{"formula": "KNBr", "sg": "C2/m", "xc": "r2SCAN+SOC", "r2SCAN-calculated gap including spin-orbit effects [eV]": 4.15}
{"formula": "PdBrF", "sg": "R-3m, no. 166", "xc": "r2SCAN+SOC", "r2SCAN-calculated gap including spin-orbit effects [eV]": 0.82}
{"formula": "K2Li3F5", "sg": "Amm2, no. 38", "xc": "r2SCAN+SOC", "r2SCAN-calculated gap including spin-orbit effects [eV]": 7.18}
{"formula": "C16H28N2O4", "sg": "P-1, no. 2", "xc": "r2SCAN+SOC", "r2SCAN-calculated gap including spin-orbit effects [eV]": 3.64}
{"formula": "C9H13NO10", "sg": "P-1, no. 2", "xc": "r2SCAN+SOC", "r2SCAN-calculated gap including spin-orbit effects [eV]": 3.59}
{"formula": "Cu2CdSiTeSe3", "sg": "Cm, no. 8", "xc": "r2SCAN+SOC", "r2SCAN-calculated gap including spin-orbit effects [eV]": 0.62}
{"formula": "Ag4HfSe4", "sg": "I-42m, no. 121", "xc": "r2SCAN+SOC", "r2SCAN-calculated gap including spin-orbit effects [eV]": 1.25}
{"formula": "K2PbSnO4", "sg": "Pmn2_1, no. 31", "xc": "r2SCAN+SOC", "r2SCAN-calculated gap including spin-orbit effects [eV]": 2.86}